Computed values

band alignment (HSE06, as a correction to r2SCAN) gives a (0001)-oriented surface of Ta2BaO6 [P-31m] (remark: about 2.4 eV more on a face of like energy) a lower of the electron and hole barriers from InP (HSE06, most stable facet) of -0.16 eV.